First-principles data

Task: estimate the r2SCAN+rVV10//PBE0-D3(BJ) result for the gas-phase reaction SiI3N(C(CH3)(NCH(CH3)2))(CH(CH3)2) → SiI3NHCH(CH3)2 + CH3CH(CH3)NCCH2 (remark: not checked against measurements).
Answer: reaction enthalpy at 298 K 143.3 kJ/mol

Task: estimate the rev-vdW-DF2 result for the AlH₂(acac) adsorbate on Mo(110) (acac: acetylacetonate) (remark: some starts fell apart, so it may be short-lived).
Answer: ΔZPVE on adsorption -0.08 eV, net Bader charge of the adsorbate -1.53 e, work function shift on adsorption at 1 adsorbate per 1.12 nm² -0.50 eV and maximum harmonic vibrational wavenumber of the adsorbate 3039 cm-1

Q: What does r2SCAN+rVV10 give for the etch step (*Si)3SiF + HCl(g) → (*Si)2SiClF + *SiH (HCl breaking the Si-Si back bond) on F-terminated Si(111) (one F per surface Si atom) (periodic slab with a lateral area of 1.15 nm²)?
A: The ZPE correction to the activation energy from the adsorbed state is -0.08 eV, the ZPE correction to ETS (referenced to the separated reactants) is -0.06 eV, the zero-point vibrational energy (ZPVE) correction to the pre-reaction adsorption energy is 0.02 eV and the zero-point vibrational energy (ZPVE) contribution to the reaction energy from isolated reactants to product is 0.06 eV.

Task: estimate the LAK with a full core hole on r2SCAN geometries result for an O atom (neighbours Zn at 1.95 Å (which has 5 O), Zn at 2.02 Å (4 O), In at 2.16 Å (4 O), In at 2.17 Å (5 O)) in a-In-Zn-O (cation ratio In:Zn = 1:1) (quenched structure 2, no defects, broadening of 1 eV, energy axis shifted so the ZnO peak matches experiment) (remark: such values missed their lab check; a learned potential made the glass).
Answer: E_onset (O K-edge, σ = 0.25 Mb) 531.86 eV, O K-edge XAS intensity-weighted average energy (IWAE, 528–548 eV) 538.35 eV, photon energy of the 1st of 3 absorption maxima at the oxygen K edge 533.4 eV, O K-edge photoabsorption peak location (no. 2 of 3) 536.2 eV and hν at O K-edge XAS peak 3 of 3 545.5 eV

Task: estimate the ωB97M-V//ωB97X-D3(BJ) result for the gas-phase dissociative electron attachment e⁻ + ZnCl(hmds) → ZnCl⁻ + hmds (hmds: bis(trimethylsilyl)amido) (remark: not checked against measurements).
Answer: thermodynamic energy threshold E_thr at 0 K 1.78 eV

Q: What does PBEsol give for tin-doped tetragonal ZrO₂ (P42/nmc) with 6.25% of cation sites taken by Sn and 3.12% of O sites empty without charge compensation (cell and ions relaxed to zero stress, single Zr₃₀Sn₂O₆₂ SQS cell) (remark: not checked against measurements)?
A: The minimum pseudocubic lattice parameter is 5.079 Å, the middle pseudocubic lattice parameter is 5.081 Å and the largest pseudocubic lattice parameter is 5.187 Å.

Task: estimate the r2SCAN on r2SCAN+rVV10 geometries result for a surface Zr atom (bonded to 6 O, and to Cl of the adsorbate; 1.3 Å below the adsorbate-free surface's top heavy atom; one of 3 alike) beside reacted SiH2Cl2 (split into ClH2Si (on O and Zr) and Cl (on Zr)) on clean monoclinic ZrO₂(1̄11) surface (surface coverage 0.75 nm⁻²) (remark: other products may be lower).
Answer: Zr Bader charge (ground state) 2.63 e, Zr Bader charge (core-hole state, incl. hole charge) 2.66 e and highest minus lowest initial-state Zr 3d5/2 core-level shift (CLS) among like atoms 0.37 eV

Task: estimate the r2SCAN result for a Ga atom (bonded to 5 O; 2.37 Å from the defect) at interstitial H (charge +1; as a hydroxyl; nearest metals Ga at 2.4 Å, Zn at 2.4 Å, Ga at 2.6 Å, Ga at 3.1 Å and Ga at 3.2 Å) in amorphous Ga-Zn oxide (Ga:Zn = 5:1) (remark: such values missed their lab check; a learned potential made the glass).
Answer: ⁷¹Ga quadrupole coupling constant (C_Q) -10.3 MHz and EFG asymmetry parameter η 0.17

Task: estimate the PBEsol on HSE06 geometries result for B on Si's site next to a vacancy of N in Si2N2O (space group Cmc21) (charge -1, spin 1/2, about C1 symmetry, nucleus: O with 1 B at 1.42 Å and 1 Si at 1.62 Å, 1.42 Å from the atom with the most spin) (remark: this charge is never the stable one).
Answer: ¹⁷O hyperfine coupling (Axx + Ayy + Azz)/3 -53.8 MHz, A_dip(¹⁷O) (A∥ = A_iso + 2A_dip) -4.17 MHz, e²qQ/h for ¹⁷O -6.13 MHz and spin density integrated over the atom's Voronoi cell 0.037 electrons

Task: estimate the optB88-vdW//rev-vdW-DF2 result for SiH₃SiH₂SiH₂ on (110)-oriented tetragonal MoSi₂ with a mixed Mo/Si terminating layer (remark: the same calculation in rev-vdW-DF2 missed its lab check; a bond is so stretched that an adsorbate may be little more than its pieces).
Answer: ΔE_form (ref. SiH₄(g) and H₂(g)) -2.50 eV

Q: What does rev-vdW-DF2 with HSE06 band edges give for K incorporated on the In sublattice (KIn) in InAs (μi = μi(pure element) for every species) (remark: not converged with the cell's size; not checked against measurements)?
A: The defect formation energy with EF halfway between the VBM and CBM is 1.69 eV and the defect charge state q (EF at midgap) is 0.00 e.

Q: What does harmonic transition-state theory on rev-vdW-DF2 give for the H-transfer step from adsorbed C₂H₆ to the Rh(111) surface, C₂H₆* → C₂H₅* + H* (remark: this method missed its lab check on barriers)?
A: The log10 k_fwd (s⁻¹) at 200 °C is 7.1, the log10 k_fwd (s⁻¹) at 300 °C is 8.0, the log10 k_fwd (s⁻¹) at 400 °C is 8.6, the log10 of the reverse rate constant in s⁻¹ at 300 °C, per site at unit coverages is 8.2 and the log10 of the reaction probability per incident gas molecule at 300 °C is -3.7.